{"compound": "Zn₃Hg₂Se₄Te", "space_group": "R3m, rhombohedral", "system": "P = 4 GPa", "method": "Stillinger-Weber (force field)", "remark": "without LO-TO splitting", "ω_max(Γ) [cm⁻¹]": 335}